First-principles data

crystal; symmetry; case; theory; remark; surface energy γ [J m⁻²]
GeNiPd (10-10); P-62m, No. 189; thickness t = 21.5 Å; r²SCAN+rVV10; doubtful: it includes the strain energy of another functional's geometry; 1.92
AlMo (001); Fd-3m, No. 227; thickness t = 7.7 Å; r²SCAN+SOC; doubtful: it includes the strain energy of another functional's geometry; 2.53
TaNb6Co6; R-3m; (10-11) surface, 12.6 Å film; GGA-PBEsol; -; 3.11
Co₂MgNb (110); Fm-3m, No. 225; thickness t = 8.4 Å; HISS; doubtful: it includes the strain energy of another functional's geometry; 1.80
Ag₂InSr₂ (100); C2/c, No. 15; thickness t = 20.5 Å; PET-MAD-S 1.6 (machine-learned potential); -; 0.60
Ge₂LaRhZn (100); I-4m2, No. 119; thickness t = 8.3 Å; GGA-PBEsol; -; 1.32
In₄Ni₃ (001); C2/m, No. 12; thickness t = 14.7 Å; BLYP; doubtful: it includes the strain energy of another functional's geometry; 0.55
AgAl; P4/mmm; (100) surface, 10.0 Å film; GGA-PBEsol; -; 1.13
CdSe₂Te₃Zn₄ (11-20); R3m, No. 160; thickness t = 6.3 Å; HSE; -; 0.25
F₃Ir₂O₂ (001); C2/c, No. 15; thickness t = 13.6 Å; HSE; doubtful: it includes the strain energy of another functional's geometry; 1.60
B₃NTi₃ (001); Cmcm, No. 63; thickness t = 7.5 Å; PET-MAD-S 1.6 (machine-learned potential); -; 3.52
Ga₂In₃Mg₄ (100); C2/m, No. 12; thickness t = 9.2 Å; vdW-DF-C09; doubtful: it includes the strain energy of another functional's geometry; 0.80